MoSiC₂ (P4̄m2, #115), at p = 5 GPa by r2SCAN → relative change in volume ΔV/V_0 -2.219 %
CoPd (R-3m), at 6 GPa by PBEsol → relative change in volume ΔV/V_0 -2.577 %
AgIn₃Sb₃ (I4mm, #107), at p = 6 GPa by PBEsol → relative change in volume ΔV/V_0 -8.193 %
ScAgCr₂O₈ (I4̄m2, #119), at p = 4 GPa by HSE06 → relative change in volume ΔV/V_0 -3.547 %
CaRuC (P4/nmm, #129), at p = 3 GPa by r2SCAN → relative change in volume ΔV/V_0 -5.083 %
WS2 (P-6m2), at 0.5 GPa by HSE06+D3 → relative change in volume ΔV/V_0 -1.488 %
manganese silicon telluride (P3̄1c, #163), at p = 1.5 GPa by PBEsol (remark: not the ground state) → relative change in volume ΔV/V_0 -5.548 %
CoPt₂Pd₂ (I4/mmm, #139), at p = 15 GPa by PBEsol → relative change in volume ΔV/V_0 -5.346 %
hexagonal barium difluoride, at p = 12 GPa by r2SCAN → relative change in volume ΔV/V_0 -12.59 %
Ag₃Cu₃Sn₂ (R3m, #160), at p = 6 GPa by r2SCAN → relative change in volume ΔV/V_0 -4.942 %
Sn₂Zn₂TeSSe₂ (P3m1, #156), at p = 6 GPa by r2SCAN+rVV10 → relative change in volume ΔV/V_0 -13.23 %
tetragonal pentaerythritol (C₅H₁₂O₄), at p = 2 GPa by HSE06+D3 → relative change in volume ΔV/V_0 -6.847 %
carbon diselenide (P4₂/mnm, #136), at p = 4 GPa by HSE06+D3 → relative change in volume ΔV/V_0 -34.04 %
Nb₃Mo₂Cu₂ (R3m, #160), at p = 3 GPa by r2SCAN → relative change in volume ΔV/V_0 -1.645 %
C₂H₂N₂O (Pnma, #62), at p = 2 GPa by HSE06+D3 → relative change in volume ΔV/V_0 -11.63 %
TaMo₈ (I4/mmm, #139), at p = 4.5 GPa by r2SCAN → relative change in volume ΔV/V_0 -1.631 %
Sn₂ZrS₄Te₂ (P3̄m1, #164), at p = 4 GPa by r2SCAN+rVV10 → relative change in volume ΔV/V_0 -9.412 %
1T-vanadium(IV) sulfide, at p = 1.5 GPa by r2SCAN+D3(BJ) → relative change in volume ΔV/V_0 -3.042 %
CuInSn (P4mm, #99), at p = 2 GPa by PBEsol → relative change in volume ΔV/V_0 -2.817 %
RhSn4 (P3121), at 0.5 GPa by r2SCAN → relative change in volume ΔV/V_0 -0.612 %
Sn₃Br₂I₄ (P3̄m1, #164), at p = 6 GPa by r2SCAN+rVV10 → relative change in volume ΔV/V_0 -18.09 %
SmNiRuGe₂ (I4̄m2, #119), at p = 3 GPa by PBEsol → relative change in volume ΔV/V_0 -2.396 %
Ga6AlAsSb6 (R3m), at 4 GPa by r2SCAN → relative change in volume ΔV/V_0 -6.053 %
NdRh₆Ge₄ (P6̄m2, #187), at p = 8 GPa by r2SCAN → relative change in volume ΔV/V_0 -3.707 %